First-principles data

When K2Sn2O3 (C2/m) is calculated with the study of doping limits (r2SCAN+rVV10, against HSE06's band edges), the n-type doping limit below the conduction-band bottom is -0.08 eV and the p-type doping limit above the valence-band top is -0.86 eV.
We ran the study of doping limits (r2SCAN+rVV10, against HSE06's band edges) on ordered GeSe0.75S0.25 (P6_3mc) and found that its n-type doping limit below the conduction-band bottom is 0.55 eV and its p-type doping limit above the valence-band top is -1.26 eV.
When LaRhO3 (Pnma) is calculated with the study of doping limits (r2SCAN, against HSE06's band edges), the n-type doping limit below the conduction-band bottom is 0.45 eV, the p-type doping limit above the valence-band top is -1.36 eV and the lower doping limit is -1.36 eV.
We ran the study of doping limits (r2SCAN+rVV10, against HSE06's band edges) on HgMo2Te4 (P-3m1) and found that its n-type doping limit below the conduction-band bottom is -0.92 eV.
When HfSnO4 (Pmmm) is calculated with the study of doping limits (r2SCAN, against HSE06's band edges), the n-type doping limit below the conduction-band bottom is -1.13 eV.
When Tl2Si2O7 (C2/m) is calculated with the study of doping limits (r2SCAN, against HSE06's band edges), the n-type doping limit below the conduction-band bottom is -0.90 eV.
We ran the study of doping limits (r2SCAN+rVV10, against HSE06's band edges) on RbInTe2 (I4/mcm) and found that its n-type doping limit below the conduction-band bottom is -0.37 eV.
We ran the study of doping limits (r2SCAN, against HSE06's band edges) on LaTe2 (C2/m) and found that its n-type doping limit below the conduction-band bottom is 0.26 eV.